Computed values

Compound & Functional & Bond length r(Ti–Br) (reactant 1, reacting bond) [Å] & Ti–Br Mayer bond order in the first reactant (reacting bond) & Atomic charge of Ti in the first reactant from Hirshfeld population analysis [e] & Internuclear distance of the reacting H–N bond in the second reactant [Å] & Mayer bond index for the H-N bond that reacts in the second reactant \\
\hline
TiBr4 + HN(CH3)2 → Ti(N(CH3)2)Br3 + HBr (protonolysis, gas phase) & ωB97X-D3(BJ) & 2.30 & 1.24 & 0.30 & 1.01 & 0.98 \\